Calculated properties

o-HfO2 (Pca21), H_i-H_i associate, charge +1, spin 1/2, about C1 symmetry, nucleus: Hf with 7 O at 2.03 to 2.27 Å, 4.65 Å from the atom with the most spin by r2SCAN on HSE06 geometries (remark: hardly checked against measurements for such a metal; this charge is never the stable one; the electron may be partly the host's own; the orbital term is left out, and may be large; the isotropic part lacks core polarization) → ¹⁷⁷Hf Fermi contact hyperfine interaction 21.9 MHz, axial hyperfine constant b of hafnium-177 with A∥ = a + 2b 0.67 MHz